First-principles data

With HSE06 on r2SCAN geometries, we obtain for a Ga atom (bonded to 4 O; 3.46 Å from the defect) at an O vacancy (charge +2; the missing O was bonded to 1 Ga and 2 Zn; nearest metals Zn at 2.2 Å, Ga at 2.5 Å, Zn at 2.8 Å, Ga at 3.1 Å and Ga at 3.5 Å) in amorphous InGaZnO$_4$ (a-InGaZnO$_4$) (remark: such values missed their lab check; a learned potential made the glass) a quadrupole coupling C_Q of ⁷¹Ga of 25.8 MHz.